Calculated properties

Compound & Space group & System & Method & Remark & Result \\
\hline
hexagonal osmium (Os) & P6₃/mmc, no. 194 & C–vacancy complex, exposed to CH₄ and H₂ at 1 bar each, equilibrium vacancy population, compound formation suppressed & DFT-r2SCAN & not checked against measurements & log10 of the carbon solubility (atoms per host atom) at 100 °C -69.8; log10 of the carbon solubility (atoms per host atom) at 400 °C -36.0; log10 of the carbon solubility (atoms per host atom) at 800 °C -20.1 \\
Re & P63/mmc & C trapped at a vacancy, vacancies in equilibrium, under 1 bar each of CH4 and H2, if no compound forms & DFT-r2SCAN & not checked against measurements & log10 of the carbon solubility (atoms per host atom) at 100 °C -44.6; log10 of the carbon solubility (atoms per host atom) at 400 °C -22.1; log10 of the carbon solubility (atoms per host atom) at 800 °C -11.4 \\
hexagonal titanium diboride (TiB₂) & P6/mmm, no. 191 & C interstitial (Cᵢ), CH₄ and H₂ partial pressures of 1 bar each, compound formation neglected & r2SCAN+rVV10 on rescaled r2SCAN geometries & not checked against measurements & log10 of the carbon solubility (atoms per host atom) at 100 °C -90.8; log10 of the carbon solubility (atoms per host atom) at 400 °C -47.8; log10 of the carbon solubility (atoms per host atom) at 800 °C -27.6 \\
Hf & P63/mmc & C trapped at a vacancy, vacancies in equilibrium, under 1 bar each of CH4 and H2, if no compound forms & PBEsol on rescaled r2SCAN geometries & not checked against measurements; a site further from the vacancy may bind it more; beyond the dilute limit, so only a formal value & log10 of the carbon solubility (atoms per host atom) at 800 °C -0.9 \\